DFT results

La2Pd4CdPb(10-10) surface (P-3m1), 8.1 Å film
functional: PBE
remark: doubtful: it includes the strain energy of another functional's geometry
specific surface energy: 1.11 J m-2